Computed values

## amorphous phase of In-Ga-Zn-O with 1:4:1 cation stoichiometry, Ga atom (bonded to 4 O; 2.58 Å from the defect) at an O vacancy holding two H (charge +2; as one H on metal and a hydroxyl; the missing O was bonded to 1 In, 1 Ga and 1 Zn; nearest metals Ga at 2.1 Å, Zn at 2.2 Å, In at 2.7 Å, Ga at 2.8 Å and Zn at 3.1 Å)
r²SCAN results
remark: not checked against measurements; a learned potential made the glass; without the cell's charged background, about 0.2 eV higher per unit of positive charge; with the core hole its sign may differ
initial-state Ga 1s core-level shift (CLS) from the mean Ga binding energy in the defect-free film: 0.30 eV
Ga 1s binding energy shift without final-state effects, relative to the same atom in the absence of the defect: 0.20 eV

## amorphous In-Zn oxide (In:Zn = 1:1), O atom (bonded to 2 In and 2 Zn; 3.81 Å from the defect) (the lower in shift of 2 such) at interstitial H (charge -1; as a hydroxyl; nearest metals In at 2.6 Å, In at 2.7 Å, In at 3.2 Å, In at 3.2 Å and In at 3.4 Å)
r²SCAN results
remark: not checked against measurements; a learned potential made the glass; it may ionize in a larger cell; metals trap two of the electrons, and in HSE06 such forms are almost never as stable as charge +1; without the cell's charged background, about 0.2 eV higher per unit of positive charge; with the core hole its sign may differ
initial-state O 1s core-level shift (CLS) from the mean O binding energy in the defect-free film: -0.03 eV
O 1s binding energy shift without final-state effects, relative to the same atom in the absence of the defect: -0.04 eV

## TS for F penetration into the Ni/Si-terminated NiSi(010) surface, lattice parameters b < a < c, 1.7 F atoms per nm², between the most stable sites in the 0–2.15 Å and 2.15–4.3 Å depth ranges
rev-vdW-DF2 results
remark: rough, as the saddle is mainly a motion of other atoms; the saddle leads to a state with a displaced host atom
smaller of the two fluorine normal-mode frequencies transverse to the reaction path with the host immobilized: 236 cm-1
higher frequency of the two F modes orthogonal to the reaction coordinate in a rigid host: 412 cm-1

## amorphous oxide of In and Zn in the atomic ratio 2:1, Zn atom (bonded to 4 O at 1.95 to 2.16 Å), pristine structure from quench run 8
r²SCAN results
remark: such values missed their lab check; a learned potential made the glass
⁶⁷Zn quadrupole coupling C_Q (eQV_zz/h): -23.2 MHz
asymmetry ηQ of the quadrupole coupling tensor: 0.04

## m-ZrO₂, C_O-Sc_Zr, charge +1, spin 1, on the O site with 3 Zr at a mean 2.09 Å, about C1 symmetry, nucleus: Zr with 6 O at 2.04 to 2.33 Å and 1 C at 2.46 Å, 2.46 Å from the atom with the most spin
r2SCAN on HSE06 geometries results
∫(ρ↑ − ρ↓) dV over the atom's Voronoi cell: 0.089 electrons

## amorphous oxide of In and Zn in the atomic ratio 1:3, In atom (with a share of the trapped electrons; neighbours O at 2.21, 2.24 and 2.31 Å; nearest metal Zn at 2.84 Å; 2.73 Å from the defect) at interstitial H (charge -1; as a hydroxyl; nearest metals Zn at 2.3 Å, Zn at 2.4 Å, Zn at 2.4 Å, In at 2.7 Å and Zn at 2.8 Å)
HSE06 ΔSCF on r2SCAN geometries results
remark: not checked against measurements; a learned potential made the glass; it may ionize in a larger cell; metals trap two of the electrons, and in HSE06 such forms are almost never as stable as charge +1; includes a lasting rearrangement of the glass; without the cell's charged background, about 0.2 eV higher per unit of positive charge
ΔBE(In 3d) relative to the In mean in the defect-free film: -0.73 eV

## layered hexagonal (held flat) GaN with Ca on 16.7% of the cation sites and Si on 16.7% of the cation sites, clamped to the wurtzite phase's (0001) plane at +2% biaxial strain, one quasi-random Ga32Ca8Si8N48 cell
r2SCAN+rVV10 results
remark: not checked against measurements
unit-cell dimension a: 3.298 Å
cell parameter c: 4.867 Å

## HfSiO4 (I41/amd), P on Si's site next to a vacancy of Si, charge 0, spin 1/2, about C1 symmetry, nucleus: Si with 4 O at 1.62 to 1.63 Å, 2.9 Å from the atom with the most spin
PBEsol on HSE06 geometries results
∫(ρ↑ − ρ↓) dV over the atom's Voronoi cell: 0.000 electrons